Computed values

DFT-HSE06 gives In(Ge) in monoclinic SnGe₂SiO₈ (space group P2/m) (1 in 8) a computed widest gap near the Fermi level of 3.683 eV and a computed gap between filled and empty levels of 0.000 eV.
DFT-r2SCAN predicts that the (101̄1) face of trigonal CaIr₂O₆ (space group P3̄1m) (9.9 Å film) (remark: doubtful) has an electron affinity of 5.24 eV.
mBJ gives monoclinic Sr₂SiO₄ a computed band gap of 6.74 eV.
DFT-PBEsol gives the (100) face of monoclinic Ti₂IrO₅ (space group C2/m) (9.6 Å film) a surface energy of 0.51 J/m².
DFT-HSE06 gives the (110) face of tetragonal LiGaO₂ (space group I4̄2d) (7.9 Å film) a surface energy of 1.34 J/m².
PET-OMat-S (machine-learned potential) gives the (101̄1) face of rhombohedral Co₃Sn₄ (space group R3̄m) (10.3 Å film) a surface energy of 0.91 J/m².
DFT-r2SCAN predicts that tetragonal Ca₂Pd₄Ga₃Sb (space group P4̄m2) has a lattice constant a of 4.385 Å and a lattice constant c of 10.27 Å.
DFT-r2SCAN predicts that trigonal Hf₂Pd₃In (space group P3̄m1) has a density of states within about 0.4 eV of the Fermi level of 0.572 states/eV per atom.
DFT-r2SCAN gives trigonal Ta₂V₂CN₃ (space group P3m1) a volume of 12.0 Å³ per atom.
DFT-r2SCAN predicts that the (010) surface of Ag2HgSnS3Te (space group Cm) (4.1 Å film) has a computed band gap of 1.19 eV.
MACE-MPA-0 (machine-learned potential) gives rhombohedral MgPb₂Sn₂S₅ (space group R3m) an elastic constant C44 of 36.06 GPa, a Poisson's ratio (Hill average) of 0.316, a longitudinal speed of sound in a polycrystal of 3.873 km/s, a transverse speed of sound in a polycrystal of 2.007 km/s and an elastic Debye temperature of 230.3 K.
DD-r2SCANH predicts that Fe(Al)⁰ (site 2 of 2) in rhombohedral LaFeAl₂O₆ (space group R3) (40-atom cell) (remark: not the ground state) has a computed widest gap near the Fermi level of 3.942 eV, a computed gap between filled and empty levels of 3.942 eV, a net spin moment of the cell of 25 μB and a largest spin moment on one atom of 4.173 μB.
DFT-r2SCAN predicts that P substituting for Te in Pd2BiTe3 (space group P-3m1) (1 in 18) has a substitution energy of 0.76 eV.
DFT-HSE06 predicts that the (101̄1) face of rhombohedral RhPt₄ (space group R3̄m) (9.5 Å film) (remark: doubtful: it includes the strain energy of another functional's geometry) has a surface energy of 2.04 J/m².
rev-vdW-DF2 gives HgTcF6 (space group C2/m) (remark: doubtful: the cells may be in different spin or electronic states, so their differences needn't come from the stated change) a computed band gap of 0.00 eV.
DFT-r2SCAN predicts that PdNiIn2 (space group Fm-3m) has a lattice constant a of 6.399 Å.